At the r²SCAN+rVV10 level, tetragonal RbMgSb (P4/nmm) shows a density ρ of 3.83 g/cm³, an E$_{hull}$ (compound itself excluded from the hull) of -116 meV per atom and a cohesive energy E$_{c}$ of 2.55 eV/atom.

At the vdW-DF3-opt2 level, trigonal NbTeSe (P3m1) shows a density ρ of 6.97 g/cm³, an E$_{hull}$ (compound itself excluded from the hull) of 51 meV per atom and a density of states at the Fermi level of 0.73 per eV per atom.

At the r2SCAN level, cubic LiSn$_{3}$ (F$\bar{4}$3m) shows a density ρ of 5.17 g/cm³, an E$_{hull}$ (compound itself excluded from the hull) of 52 meV per atom, a cohesive energy E$_{c}$ of 2.92 eV/atom and a density of states at the Fermi level of 0.25 per eV per atom.

At the r2SCAN level, tetragonal SrAg$_{4}$Cd$_{2}$ (I4/mmm) shows a density ρ of 8.27 g/cm³, an E$_{hull}$ (compound itself excluded from the hull) of -6 meV per atom, a cohesive energy E$_{c}$ of 2.41 eV/atom and a density of states at the Fermi level of 0.35 per eV per atom.